Task: estimate the r²SCAN result for K3Ag3Sb2 in R-3m.
Answer: average volume per atom 31 Å3/atom